Calculated properties

According to r2SCAN+rVV10, monoclinic CuTe₃TlZr [No. 11] has an energy above the convex hull of 9 meV atom⁻¹, an E_coh per atom of 4.00 eV atom⁻¹, a volumetric mass density of 7.09 g cm⁻³ and a DFT+SOC formation energy of -0.640 eV atom⁻¹. At the r2SCAN meta-GGA level, cubic PRhSr [No. 198] shows a theoretical energy band gap of 0.00 eV. At the r2SCAN+U level, monoclinic O₄TiV [No. 12] shows a m*_h,b of 2.2 m0 and a hole effective mass along [100] of 4.9 m0. At the r2SCAN+U level, orthorhombic CaVO3 [Pnma] shows an effective mass of holes in the c direction of 4.7 m0, a m*_h,b of 4.8 m0 and a hole effective mass along [100] of 5.0 m0. According to r2SCAN+rVV10, triclinic C₇H₇ClN₂S [No. 2] has an electron effective mass at 8° from [111̄] of 2.7 m0 and an electron effective mass at 21° from [11̄1̄] of 5.7 m0. According to r2SCAN meta-GGA, Hf2ZrTiN [P4/mmm] has an average interband contribution to Im(ε) in the 800–2500 nm range of 39. According to r2SCAN meta-GGA, cubic In₈IrO₈ [No. 225] has an Ir magnetic moment of -0.05 Bohr magnetons and an O magnetic moment of 0.05 Bohr magnetons. At the r2SCAN meta-GGA level, tetragonal Sc₃Zn₄Zr [No. 123] shows an imaginary part of the interband dielectric function at 0.5 eV of 30, an imaginary part of the interband dielectric function at 0.75 eV of 12, an imaginary part of the interband dielectric function at 1 eV of 14, an imaginary part of the interband dielectric function at 1.25 eV of 20, an imaginary part of the interband dielectric function at 1.5 eV of 22 and an imaginary part of the interband dielectric function at 2 eV of 20. At the r2SCAN + SOC level, SrHfWO6 [P-31c] shows a spin splitting ΔE_VB of 0.00 meV, a valence-band linear Rashba/Dresselhaus spin-splitting coefficient of 0.00 eV Å, a spin splitting of the conduction band of 0.00 meV and a SOC-induced spin-splitting parameter α (conduction band) of 0.00 eV Å. According to r2SCAN meta-GGA, trigonal AgAs₂CaCu₂ [No. 164] has a G of 22.2 GPa, a Young's modulus E of 60.6 GPa, a Poisson's ratio (μ) of 0.36, a volumetric mass density of 6.47 g cm⁻³, a modulus of hydrostatic compression of 66.2 GPa and a universal elastic anisotropy index of 4.8. At the r2SCAN+U level, monoclinic O₁₁U₆ [No. 8] shows a DOS effective mass m_d* of the conduction band of 6.8 m0, an effective density of states in the conduction band at room temperature of 4.4e+20 per cm³, an energy offset of the next same-spin conduction band of 0.01 eV, a ΔE from CBM to opposite-spin CBM of 0.19 eV, an effective mass (holes) of 15 m0 and a hole density-of-states effective mass of 12 m0. At the r2SCAN meta-GGA level, monoclinic La₂NaO₆Pt [No. 14] shows a theoretical E_g^SOC of 0.00 eV. At the r2SCAN meta-GGA level, tetragonal As₄Au₃PdSr₂ [No. 115] shows an average atomic basin volume of strontium from Bader analysis of 19.0 Å^3, an average atomic basin volume of palladium from Bader analysis of 20.7 Å^3, an average atomic basin volume of gold from Bader analysis of 24.1 Å^3 and an average atomic basin volume of arsenic from Bader analysis of 21.4 Å^3. At the r2SCAN meta-GGA level, orthorhombic B₄HoOs [No. 55] shows an imaginary part of the interband dielectric function at 3 eV of 13 and an imaginary part of the interband dielectric function at 5 eV of 12. According to r2SCAN meta-GGA, Sc2InS [R-3m] has an imaginary part of the interband dielectric function at 0.5 eV of 33, an imaginary part of the interband dielectric function at 0.75 eV of 27, an imaginary part of the interband dielectric function at 1 eV of 25, an imaginary part of the interband dielectric function at 1.25 eV of 22, an imaginary part of the interband dielectric function at 1.5 eV of 20 and an imaginary part of the interband dielectric function at 2 eV of 20. According to r2SCAN+rVV10, double perovskite Cl₆Cs₂NaYb has a modulus of the Yb atomic spin moment with SO coupling of 0.82 Bohr magnetons. According to r2SCAN meta-GGA, tetragonal Al₃La₂Pt₄Zn [No. 115] has an unscreened free-electron (Drude) plasma energy of 4.42 eV, a lowest principal unscreened plasma frequency of 2.82 eV, an energy of the lowest plasmon mode of 12.42 eV, a plasmonic quality factor −ε_1/ε_2 at 633 nm of 0.51, a solar absorptance α_s (opaque) of 37 % and a T_vis of a 10 nm film of 35 %. According to r2SCAN meta-GGA, monoclinic HfN₆Y₃Zr₂ [No. 12] has an electron occupation of the 4d subshell per yttrium atom of 1.6, a mean energy of the filled yttrium 4d states measured from the Fermi level of -3.93 eV, an electron occupation of the 5d subshell per hafnium atom of 2.1, a mean energy of the filled hafnium 5d states measured from the Fermi level of -4.54 eV, an electron occupation of the 4d subshell per zirconium atom of 2.3 and a mean energy of the filled zirconium 4d states measured from the Fermi level of -4.20 eV. According to r2SCAN meta-GGA, orthorhombic LaSi₂Sr [No. 63] has an incompressibility of 48 GPa. According to HSE06 hybrid DFT, CsAgCaCl4 [P21/m] has a theoretical lowest direct bandgap of 5.02 eV and a theoretical E_g^SOC of 4.94 eV. According to r2SCAN meta-GGA, rhombohedral Au₄CuSnZn₂ [No. 166] has a d_NN(Au–Zn) of 2.63 Å, a d_NN(Cu–Au) of 2.71 Å and a d_NN(Au–Sn) of 2.91 Å. According to r2SCAN meta-GGA, trigonal CuMg₆Rh₂ [No. 164] has an imaginary part of the interband dielectric function at 3 eV of 11 and an imaginary part of the interband dielectric function at 5 eV of 4.6. At the r2SCAN meta-GGA level, CaMg2Ni2 [I4/mmm] shows a reflectance trough wavelength of 520 nm and a dip reflectivity R_dip of 63 %. At the r2SCAN meta-GGA level, Ti2MoCo [P4/mmm] shows a magnetic moment of 0.09 Bohr magnetons per atom.